r2SCAN shifted to the HSE06 gap predicts that monoclinic EuLu2F8 [C2/m] has a refractive index at 589 nm (at 28° from c) of 1.59, a refractive index at 589 nm (at 16° from a) of 1.59 and a refractive index at 589 nm (along b) of 1.60.
r2SCAN shifted to the HSE06 gap gives trigonal RbMnPuO6 [P312] a refractive index at 589 nm (across c) of 2.41 and a refractive index at 589 nm (along c) of 2.01.
r2SCAN shifted to the HSE06 gap predicts that monoclinic Ba4YRu3O12 [Cm] has a refractive index at 589 nm (along b) of 2.52, a refractive index at 589 nm (along a) of 2.70 and a refractive index at 589 nm (perpendicular to the ab plane) of 4.51.
r2SCAN+rVV10 shifted to the HSE06 gap gives BaOsCl6 [R-3m] a refractive index at 589 nm (across c) of 2.32 and a refractive index at 589 nm (along c) of 2.34.
r2SCAN shifted to the HSE06 gap gives tetragonal Cs2NpF8 [I4/mmm] a refractive index at 589 nm (across c) of 1.50 and a refractive index at 589 nm (along c) of 1.52.
r2SCAN+U+rVV10 shifted to the HSE06 gap predicts that triclinic Tl2Hg2NiCl8 [P-1] has a refractive index at 589 nm (at 54° from a) of 1.98, a refractive index at 589 nm (at 21° from c) of 2.00 and a refractive index at 589 nm (at 42° from a) of 2.19.
r2SCAN+U shifted to the HSE06 gap predicts that orthorhombic CaTi2O4 [Cmcm] has a refractive index at 589 nm (along a) of 2.28, a refractive index at 589 nm (along b) of 2.26 and a refractive index at 589 nm (along c) of 2.24.
r2SCAN+rVV10 shifted to the HSE06 gap predicts that Pb3Se2At2 [C2/m] has a refractive index at 589 nm (at 48° from c) of 3.87, a refractive index at 589 nm (at 39° from a) of 4.03 and a refractive index at 589 nm (along b) of 4.22.
r2SCAN shifted to the HSE06 gap + spin-orbit coupling gives TlPb2LaSe4 [P2/m] a refractive index at 589 nm (at 41° from c) of 4.16, a refractive index at 589 nm (along b) of 4.21 and a refractive index at 589 nm (at 22° from a) of 4.35.
r2SCAN+rVV10 shifted to the HSE06 gap predicts that monoclinic SrPd2F6 [C2/m] has a refractive index at 589 nm (at 14° from c) of 1.65, a refractive index at 589 nm (at 18° from a) of 1.77 and a refractive index at 589 nm (along b) of 2.36.
r2SCAN shifted to the HSE06 gap gives monoclinic La2SbO5F [P21/c] a refractive index at 589 nm (at 13° from a) of 1.97, a refractive index at 589 nm (along b) of 1.99 and a refractive index at 589 nm (at 45° from c) of 2.00.
r2SCAN+rVV10 shifted to the HSE06 gap gives NaLiPo [P4/nmm] a refractive index at 589 nm (across c) of 2.77 and a refractive index at 589 nm (along c) of 2.71.
r2SCAN shifted to the HSE06 gap gives tetragonal Sr2ZnGe2OS6 [P-421m] a refractive index at 589 nm (across c) of 2.16 and a refractive index at 589 nm (along c) of 2.28.
r2SCAN shifted to the HSE06 gap + spin-orbit coupling predicts that rhombohedral YI3 [R-3] has a refractive index at 589 nm (across c) of 2.20 and a refractive index at 589 nm (along c) of 2.16.
r2SCAN shifted to the HSE06 gap gives trigonal K3PaGe2O8 [P-3m1] a refractive index at 589 nm (across c) of 1.75 and a refractive index at 589 nm (along c) of 1.79.
r2SCAN shifted to the HSE06 gap predicts that NaBa4CuO4(CO3)2 [I-42m] has a refractive index at 589 nm (across c) of 1.92 and a refractive index at 589 nm (along c) of 1.82.
r2SCAN+rVV10 shifted to the HSE06 gap predicts that triclinic C18H24Cl2N4O2 [P-1] has a refractive index at 589 nm (at 14° from a) of 1.58, a refractive index at 589 nm (at 33° from b) of 1.85 and a refractive index at 589 nm (at 28° from c) of 1.98.
r2SCAN shifted to the HSE06 gap gives monoclinic Ag5Cl2F3 [C2/m] a refractive index at 589 nm (at 16° from c) of 2.06, a refractive index at 589 nm (at 50° from a) of 2.12 and a refractive index at 589 nm (along b) of 2.14.
r2SCAN+U shifted to the HSE06 gap predicts that blödite-type Na2Mn(SO4)2·4H2O has a refractive index at 589 nm (at 38° from c) of 1.53, a refractive index at 589 nm (at 47° from a) of 1.54 and a refractive index at 589 nm (along b) of 1.54.
r2SCAN+rVV10 shifted to the HSE06 gap gives triclinic C14H28CdN2O12S2 [P-1] a refractive index at 589 nm (at 48° from c) of 1.53, a refractive index at 589 nm (at 15° from a) of 1.71 and a refractive index at 589 nm (at 47° from c) of 1.72.
r2SCAN+rVV10 shifted to the HSE06 gap gives rhombohedral Rb3Ce3ZrSe8 [R-3m] a refractive index at 589 nm (across c) of 2.29 and a refractive index at 589 nm (along c) of 2.09.
r2SCAN+rVV10 shifted to the HSE06 gap gives monoclinic Rb4CuAgAs2 [C2/m] a refractive index at 589 nm (along b) of 2.59, a refractive index at 589 nm (at 12° from a) of 3.14 and a refractive index at 589 nm (at 11° from c) of 3.31.
r2SCAN+rVV10 shifted to the HSE06 gap predicts that monoclinic GdInI6 [C2] has a refractive index at 589 nm (nearly perpendicular to the ab plane) of 2.33, a refractive index at 589 nm (at 5° from a) of 2.42 and a refractive index at 589 nm (along b) of 2.42.
r2SCAN+rVV10 shifted to the HSE06 gap gives triclinic NaHg2InBr4 [P1] a refractive index at 589 nm (nearly perpendicular to the ac plane) of 2.08, a refractive index at 589 nm (at 31° from c) of 2.13 and a refractive index at 589 nm (at 6° from a) of 2.24.